First-principles data

When LiAg3Pd2H4 [Amm2] (uniaxial [100] strain of +1%) is calculated with MS2, the electronic DOS in a window of about ±0.2 eV centered on the Fermi energy is 0.125 states/eV per atom. We ran GGA-PBE on Pt2GeSi [Pmn21] ((010) plane strained biaxially by +1.5%) and found that its electronic DOS in a window of about ±0.2 eV centered on the Fermi energy is 0.261 states/eV per atom, its E_strained − E_unstrained is 4.065 meV per atom and its average of the two in-plane principal stresses (tension taken as positive) is 2.904 GPa. We ran GGA-PBEsol on Co2RhAl [Immm] and found that its electronic DOS in a window of about ±0.2 eV centered on the Fermi energy is 1.024 states/eV per atom, its average Fermi velocity is 2.396 10⁵ m/s, its spin polarization ratio near the Fermi energy is -64.19 %, its largest local spin magnetic moment μ_spin is 1.582 Bohr magnetons, its isotropically averaged Drude plasma energy is 4.776 eV and its ρ × λ (directional average) is 8.632 10⁻¹⁶ Ω m². When NiAl (nickel monoaluminide) [R-3m] ((0001)-plane biaxial strain: +1.6%, cell clamped out of plane) is calculated with GGA-PBE, the electronic DOS in a window of about ±0.2 eV centered on the Fermi energy is 0.413 states/eV per atom, the average Fermi velocity is 6.271 10⁵ m/s, the E_strained − E_unstrained is 6.086 meV per atom and the average of the two in-plane principal stresses (tension taken as positive) is 4.658 GPa. When alpha-TiPt is calculated with LDA, the electronic DOS in a window of about ±0.2 eV centered on the Fermi energy is 1.011 states/eV per atom and the average Fermi velocity is 3.374 10⁵ m/s. We ran GGA-PBEsol on BaCaSb4 [Pm] ((001)-plane biaxial strain: +1.6%, cell clamped out of plane) (remark: doubtful) and found that its electronic DOS in a window of about ±0.2 eV centered on the Fermi energy is 0.252 states/eV per atom. We ran GGA-PBEsol on hexagonal nickel antimonide (uniaxial [0001] strain of -2%) and found that its electronic DOS in a window of about ±0.2 eV centered on the Fermi energy is 0.530 states/eV per atom, its average Fermi velocity is 5.906 10⁵ m/s, its E_strained − E_unstrained is 3.217 meV per atom and its longitudinal stress in uniaxial tension (+) or compression (−) is -2.928 GPa. In experiments on MnAu (distorted CsCl type, P4/mmm), the ordered moment is 3.5 μB (for Mn). When MnAu [Pm-3m] is calculated with r²SCAN (remark: not the ground state), the electronic DOS in a window of about ±0.2 eV centered on the Fermi energy is 0.413 states/eV per atom, the average Fermi velocity is 9.487 10⁵ m/s, the spin polarization ratio near the Fermi energy is -33.42 % and the largest local spin magnetic moment μ_spin is 4.167 Bohr magnetons. We ran SCAN on ZrMoN2 [P-6m2] (uniaxial [1-100] strain of +0.5%) and found that its electronic DOS in a window of about ±0.2 eV centered on the Fermi energy is 0.446 states/eV per atom and its average Fermi velocity is 2.659 10⁵ m/s. When VWN2 [Imm2] (uniaxial [001] strain of +2.4%) is calculated with GGA-PBEsol, the electronic DOS in a window of about ±0.2 eV centered on the Fermi energy is 0.535 states/eV per atom and the average Fermi velocity is 3.743 10⁵ m/s. We ran r²SCAN+D3(BJ) on SbB3N4 [Imm2] and found that its electronic DOS in a window of about ±0.2 eV centered on the Fermi energy is 0.196 states/eV per atom. We ran WC on Co2NiSi6 [P-3m1] and found that its electronic DOS in a window of about ±0.2 eV centered on the Fermi energy is 0.220 states/eV per atom. In the lab, Ni (Fm-3m) shows an ordered moment of 0.6 μB (fcc, for Ni, 0 K, neutron diffraction). We ran GGA-PBE on γ-nickel and found that its electronic DOS in a window of about ±0.2 eV centered on the Fermi energy is 1.605 states/eV per atom, its average Fermi velocity is 2.928 10⁵ m/s, its spin polarization ratio near the Fermi energy is -78.96 % and its largest local spin magnetic moment μ_spin is 0.648 Bohr magnetons. We ran GGA-PBEsol on TaPbS2 [P63/mmc] ((0001) plane strained biaxially by -0.8%) (remark: doubtful) and found that its electronic DOS in a window of about ±0.2 eV centered on the Fermi energy is 0.370 states/eV per atom. We ran PW91 on ZrMoSiGe [Pmm2] (at the lattice parameters of ZrTiSiGe) and found that its electronic DOS in a window of about ±0.2 eV centered on the Fermi energy is 0.881 states/eV per atom. When WOS [Cmmm] (+2% uniaxial strain along [100], other dimensions held) is calculated with GGA-PBE, the electronic DOS in a window of about ±0.2 eV centered on the Fermi energy is 0.374 states/eV per atom, the E_strained − E_unstrained is 8.072 meV per atom and the longitudinal stress in uniaxial tension (+) or compression (−) is 8.671 GPa. When TiCoCuAl [Pmm2] is calculated with GGA-PBEsol, the electronic DOS in a window of about ±0.2 eV centered on the Fermi energy is 0.748 states/eV per atom and the average Fermi velocity is 3.166 10⁵ m/s. When δ1-molybdenum mononitride is calculated with vdW-DF-cx, the electronic DOS in a window of about ±0.2 eV centered on the Fermi energy is 0.542 states/eV per atom and the average Fermi velocity is 6.316 10⁵ m/s. We ran r²SCAN on WReTe4 [P-6m2] (pressurized to 1.5 GPa) and found that its electronic DOS in a window of about ±0.2 eV centered on the Fermi energy is 0.491 states/eV per atom. We ran r²SCAN on Ta2NbC3 [I4/mmm] and found that its electronic DOS in a window of about ±0.2 eV centered on the Fermi energy is 0.272 states/eV per atom. We ran GGA-PBE on β-AgLi [Pm-3m] and found that its electronic DOS in a window of about ±0.2 eV centered on the Fermi energy is 0.295 states/eV per atom, its average Fermi velocity is 10.09 10⁵ m/s, its isotropically averaged Drude plasma energy is 7.365 eV and its ρ × λ (directional average) is 10.12 10⁻¹⁶ Ω m². When rock-salt titanium nitride (shear strain of +5.4% between the [110] and [001] directions) is calculated with WC, the electronic DOS in a window of about ±0.2 eV centered on the Fermi energy is 0.406 states/eV per atom, the average Fermi velocity is 7.174 10⁵ m/s, the E_strained − E_unstrained is 13.82 meV per atom and the stress in shear is 8.953 GPa. We ran LDA on WReSnSe6 [Cm] (+2% biaxial strain in the (001) plane) and found that its electronic DOS in a window of about ±0.2 eV centered on the Fermi energy is 0.361 states/eV per atom. We ran LDA on NaSr2CBr [P4mm] (+1.5% uniaxial strain along [100], other dimensions held) and found that its electronic DOS in a window of about ±0.2 eV centered on the Fermi energy is 0.346 states/eV per atom.